Calculated properties

- ScNiAlO4 [Imma], V_Al^{×}, 28-atom cell: PBEsol+SOC (remark: not the ground state) net μ_spin per cell 5.004 Bohr magnetons, maximum local spin moment 1.038 Bohr magnetons, magnitude of the largest atomic orbital magnetic moment 0.125 Bohr magnetons
- alpha-NiMoO4 [C2/m], Mn substituting for Ni (site 1 of 2), 1 in 4: PBEsol+SOC net μ_spin per cell 10.93 Bohr magnetons, maximum local spin moment 4.197 Bohr magnetons, magnitude of the largest atomic orbital magnetic moment 0.153 Bohr magnetons
- Ti2VO5 [C2/c], Sn substituting for Ti, 1 in 8: r2SCAN+rVV10 net μ_spin per cell 12 Bohr magnetons, maximum local spin moment 2.012 Bohr magnetons
- beta-NaFeO2-type magnesium silicon nitride, Sb_Mg, 12.5% Sb: r2SCAN-L net μ_spin per cell 1 Bohr magnetons, maximum local spin moment 0.294 Bohr magnetons